## GaAs (space group F-43m), ordered alloy with Al on 1 of 8 Ga sites, neutral Ga7AlAs8 cell of symmetry F-43m, in shear on (111) along [11-2], other stresses relaxed
DFT-r2SCAN results
shear force per unit deformed area at 42% shear strain: 6.40 GPa
shear force per unit deformed area at 45.5% shear strain: 6.24 GPa